Computed values

formula	symmetry	system	method	remark	result
orthorhombic intermetallic RuCo₇	#38	under uniaxial strain of +2% in the [010] direction	GGA-PBE	-	density of states N(E) averaged over approximately E_F ± 0.2 eV 1.089 states/eV per atom; spin polarization near E_F -41.12 %; largest on-site spin moment 1.678 Bohr magnetons; strain-induced change in total energy 4.274 meV/atom; axial stress under uniaxial loading (tensile positive) 6.249 GPa
LaPb2TaO6	P4/mmm	-	GGA-PBE	-	atomic volume 16.6 Å³ per atom
NbS2Cl2	-	sheet	HSE06@PBE	-	electron affinity 3.38 eV
trigonal PbHgSeTe	#156	-	HSE	doubtful: the gap is so narrow that the bands may be crossed or inverted	calculated E_gap 0.11 eV
monoclinic intermetallic Pt₂Ni₂Ga₃Al₃	#6	-	SevenNet-l3i5 (machine-learned potential)	-	formation energy -0.67 eV per atom
rhombohedral cadmium zinc telluride CdZnTe₂	#160	-	DFT-LDA	-	calculated minimum direct band gap 0.703 eV
tetragonal zinc lead oxide ZnPbO₂	#99	-	HSE06@PBE	-	calculated E_gap 2.94 eV
trigonal intermetallic Mg₃Li₂Au	#164	(101̄0) biaxial strain, ε = -0.75%	GGA-PBEsol	-	atomic volume 17.7 Å³ per atom